HSE06 on r2SCAN geometries gives an O atom (bonded to 3 Ga; 2.81 Å from the defect) at an O vacancy holding one H (charge +1; as H on metal; the missing O was bonded to 1 In, 1 Ga and 2 Zn; nearest metals Ga at 1.9 Å, Zn at 2.0 Å, In at 2.3 Å, Zn at 2.6 Å and Ga at 3.5 Å) in low-density amorphous InGaZnO₄ (5.53 g/cm³) (remark: such values missed their lab check; a learned potential made the glass) a quadrupole coupling C_Q of ¹⁷O of 4.97 MHz.